First-principles data

crystal, symmetry, system, functional, remark, result
AgBi2RuO8, Cmmm, at a temperature of 300 K, r2SCAN, "metallic, and in good metals electrons carry most of the heat; the lattice part leaves out scattering by electrons, so may be too high", a-axis phonon thermal conductivity κ_ph 9.4 W/m-K; phonon thermal conductivity along b 6.6 W/m-K; c-axis lattice thermal conductivity 7.2 W/m-K
La2YScSe6, P21/c, at a temperature of 300 K, r²SCAN+rVV10, -, a-axis phonon thermal conductivity κ_ph 1.2 W/m-K; phonon thermal conductivity along b 1.6 W/m-K; c-axis lattice thermal conductivity 1.3 W/m-K
MgCoF6, R-3, at a temperature of 300 K, r²SCAN+U, -, phonon thermal conductivity 8.7 W/m-K; lattice thermal conductivity κ_l in the absence of isotopic disorder 8.7 W/m-K; lattice thermal conductivity κ_L for 100 nm grains 6.4 W/m-K; lattice component of thermal diffusivity 3.0 mm²/s; isochoric heat capacity per unit volume 2.91 MJ/(m³ K); heat-capacity-weighted anharmonic phonon linewidth as a percentage of frequency 2.1
Rb4ZnSb2, R-3m, at a temperature of 300 K, r²SCAN+rVV10, -, phonon thermal conductivity 0.78 W/m-K; lattice thermal conductivity κ_l in the absence of isotopic disorder 0.78 W/m-K; lattice thermal conductivity κ_L for 100 nm grains 0.62 W/m-K; lattice component of thermal diffusivity 0.88 mm²/s; isochoric heat capacity per unit volume 0.88 MJ/(m³ K); heat-capacity-weighted anharmonic phonon linewidth as a percentage of frequency 4.2
Sr10MgRu4O20, I4/m, at a temperature of 600 K, r2SCAN, -, phonon thermal conductivity 2.2 W/m-K; lattice thermal conductivity κ_l in the absence of isotopic disorder 2.2 W/m-K; lattice thermal conductivity κ_L for 100 nm grains 1.9 W/m-K; lattice component of thermal diffusivity 0.78 mm²/s; isochoric heat capacity per unit volume 2.86 MJ/(m³ K); heat-capacity-weighted anharmonic phonon linewidth as a percentage of frequency 5.8
RhSnS, P21/c, at a temperature of 600 K, r2SCAN, -, phonon thermal conductivity 6.7 W/m-K; lattice thermal conductivity κ_l in the absence of isotopic disorder 6.8 W/m-K; lattice thermal conductivity κ_L for 100 nm grains 3.9 W/m-K; lattice component of thermal diffusivity 3.1 mm²/s; isochoric heat capacity per unit volume 2.16 MJ/(m³ K); heat-capacity-weighted anharmonic phonon linewidth as a percentage of frequency 1.5
TiPt8, I4/mmm, at 600 K, r2SCAN, "metallic, and in good metals electrons carry most of the heat; by r2SCAN, their part is 60 W/(m K) at 300 K; the lattice part leaves out scattering by electrons, so may be too high", a-axis phonon thermal conductivity κ_ph 2.5 W/m-K; phonon thermal conductivity along b 2.5 W/m-K; c-axis lattice thermal conductivity 2.9 W/m-K
In2MoSbO8, Cmmm, at a temperature of 600 K, r²SCAN+U, -, a-axis phonon thermal conductivity κ_ph 11 W/m-K; phonon thermal conductivity along b 6.8 W/m-K; c-axis lattice thermal conductivity 14 W/m-K
MgInAlSe4, I-4, at a temperature of 600 K, r²SCAN+rVV10, -, phonon thermal conductivity 2.6 W/m-K; lattice thermal conductivity κ_l in the absence of isotopic disorder 2.6 W/m-K; lattice thermal conductivity κ_L for 100 nm grains 1.7 W/m-K; lattice component of thermal diffusivity 1.7 mm²/s; isochoric heat capacity per unit volume 1.51 MJ/(m³ K); heat-capacity-weighted anharmonic phonon linewidth as a percentage of frequency 2.6
Ir3Si, I4/mcm, at a temperature of 600 K, r2SCAN, "metallic, and in good metals electrons carry most of the heat; by r2SCAN, their part is 9.3 W/(m K) at 300 K; the lattice part leaves out scattering by electrons, so may be too high", phonon thermal conductivity 2.3 W/m-K; lattice thermal conductivity κ_l in the absence of isotopic disorder 2.3 W/m-K; lattice thermal conductivity κ_L for 100 nm grains 2.1 W/m-K; lattice component of thermal diffusivity 0.78 mm²/s; isochoric heat capacity per unit volume 2.96 MJ/(m³ K); heat-capacity-weighted anharmonic phonon linewidth as a percentage of frequency 3.8
MgZn2O3, Cc, at a temperature of 600 K, r2SCAN, -, phonon thermal conductivity 11 W/m-K; lattice thermal conductivity κ_l in the absence of isotopic disorder 12 W/m-K; lattice thermal conductivity κ_L for 100 nm grains 7.1 W/m-K; lattice component of thermal diffusivity 3.5 mm²/s; isochoric heat capacity per unit volume 3.27 MJ/(m³ K); heat-capacity-weighted anharmonic phonon linewidth as a percentage of frequency 2.3
CaHBr, P4/nmm, at 600 K, r²SCAN+rVV10, -, a-axis phonon thermal conductivity κ_ph 2.6 W/m-K; phonon thermal conductivity along b 2.6 W/m-K; c-axis lattice thermal conductivity 0.88 W/m-K
Ca2P2S6, P21/c, at 600 K, r2SCAN, -, a-axis phonon thermal conductivity κ_ph 0.80 W/m-K; phonon thermal conductivity along b 0.82 W/m-K; c-axis lattice thermal conductivity 0.75 W/m-K
MgGaCrS4, Imma, at a temperature of 300 K, r2SCAN, -, a-axis phonon thermal conductivity κ_ph 6.4 W/m-K; phonon thermal conductivity along b 7.5 W/m-K; c-axis lattice thermal conductivity 6.8 W/m-K
MgMn5O8, I-4m2, at a temperature of 600 K, r²SCAN+U, -, phonon thermal conductivity 6.7 W/m-K; lattice thermal conductivity κ_l in the absence of isotopic disorder 6.7 W/m-K; lattice thermal conductivity κ_L for 100 nm grains 4.9 W/m-K; lattice component of thermal diffusivity 1.9 mm²/s; isochoric heat capacity per unit volume 3.45 MJ/(m³ K); heat-capacity-weighted anharmonic phonon linewidth as a percentage of frequency 3.0
ZnBe2Se3, Cc, at 600 K, r2SCAN, -, phonon thermal conductivity 8.7 W/m-K; lattice thermal conductivity κ_l in the absence of isotopic disorder 9.0 W/m-K; lattice thermal conductivity κ_L for 100 nm grains 4.7 W/m-K; lattice component of thermal diffusivity 4.1 mm²/s; isochoric heat capacity per unit volume 2.10 MJ/(m³ K); heat-capacity-weighted anharmonic phonon linewidth as a percentage of frequency 1.5
RbAgSe4, P212121, at a temperature of 300 K, r²SCAN+rVV10, -, a-axis phonon thermal conductivity κ_ph 0.51 W/m-K; phonon thermal conductivity along b 0.33 W/m-K; c-axis lattice thermal conductivity 0.35 W/m-K
ZnV3O7, P-1, at a temperature of 300 K, r²SCAN+U, -, phonon thermal conductivity 2.4 W/m-K; lattice thermal conductivity κ_l in the absence of isotopic disorder 2.4 W/m-K; lattice thermal conductivity κ_L for 100 nm grains 2.1 W/m-K; lattice component of thermal diffusivity 0.88 mm²/s; isochoric heat capacity per unit volume 2.73 MJ/(m³ K); heat-capacity-weighted anharmonic phonon linewidth as a percentage of frequency 5.5
ordered In0.75Al0.25N, Cm, at a temperature of 300 K, r2SCAN, -, a-axis phonon thermal conductivity κ_ph 53 W/m-K; phonon thermal conductivity along b 68 W/m-K; c-axis lattice thermal conductivity 56 W/m-K
Sr2PtRuO6, C2/m, at a temperature of 600 K, r2SCAN, -, a-axis phonon thermal conductivity κ_ph 2.0 W/m-K; phonon thermal conductivity along b 2.8 W/m-K; c-axis lattice thermal conductivity 3.5 W/m-K
MnRhTeO6, P-31c, at a temperature of 600 K, r²SCAN+U, "metallic, and in good metals electrons carry most of the heat; the lattice part leaves out scattering by electrons, so may be too high", phonon thermal conductivity 4.8 W/m-K; lattice thermal conductivity κ_l in the absence of isotopic disorder 4.8 W/m-K; lattice thermal conductivity κ_L for 100 nm grains 3.8 W/m-K; lattice component of thermal diffusivity 1.4 mm²/s; isochoric heat capacity per unit volume 3.37 MJ/(m³ K); heat-capacity-weighted anharmonic phonon linewidth as a percentage of frequency 2.8
D022 vanadium trialuminide, -, at a temperature of 600 K, r2SCAN, "metallic, and in good metals electrons carry most of the heat; the lattice part leaves out scattering by electrons, so may be too high", phonon thermal conductivity 19 W/m-K; lattice thermal conductivity κ_l in the absence of isotopic disorder 19 W/m-K; lattice thermal conductivity κ_L for 100 nm grains 15 W/m-K; lattice component of thermal diffusivity 6.8 mm²/s; isochoric heat capacity per unit volume 2.75 MJ/(m³ K); heat-capacity-weighted anharmonic phonon linewidth as a percentage of frequency 0.83
rutile-type iron(II) fluoride, -, at a temperature of 300 K, r²SCAN+U, -, phonon thermal conductivity 9.2 W/m-K; lattice thermal conductivity κ_l in the absence of isotopic disorder 9.2 W/m-K; lattice thermal conductivity κ_L for 100 nm grains 7.1 W/m-K; lattice component of thermal diffusivity 3.1 mm²/s; isochoric heat capacity per unit volume 2.93 MJ/(m³ K); heat-capacity-weighted anharmonic phonon linewidth as a percentage of frequency 2.6
La2FeAlO6, R-3, at 300 K, r²SCAN+U, -, a-axis phonon thermal conductivity κ_ph 3.3 W/m-K; phonon thermal conductivity along b 3.3 W/m-K; c-axis lattice thermal conductivity 4.0 W/m-K